First-principles data

| formula | symmetry | method | remark | energy of mixing from In2Ga2SSe3 and In2Al2SSe3 in the Pm structure [meV/atom] |
|---|---|---|---|---|
| monoclinic In2AlGaSSe3 | Pm | DFT-LDA | doubtful: it includes the strain energy of another functional's geometry | -6.282 |